| formula | space group | system | functional | remark | result |
|---|---|---|---|---|---|
| Zn$_3$NaKO$_4$ | Cm | (001) plane strained biaxially by +2.25% | r²SCAN | - | a 12.09 Å; length of lattice vector b 3.447 Å; lattice constant c 8.338 Å; D$_{calc}$ 4.361 g/cm^3; mean nearest-neighbor separation 2.061 Å; minimum distance from Zn to its nearest neighbors 1.912 Å |
| CS$_2$ | P-3m1 | - | r2SCAN+D3(BJ) | - | density of states N(E) averaged over approximately E$_F$ ± 0.2 eV 0.347 states/eV per atom; average electron speed at the Fermi level 7.625 10⁵ m/s; ΔE relative to Pa-3 1236 meV atom⁻¹ |
| Mn$_2$CaCs$_2$Te$_4$ | C2/m | - | PBEsol | - | largest on-site spin moment 3.938 μ_B |
| ordered NbSnS$_{3.5}$Se$_{0.5}$ | P3m1 | - | optB86b-vdW | doubtful: it includes the strain energy of another functional's geometry | enthalpy of formation -0.79 eV per atom |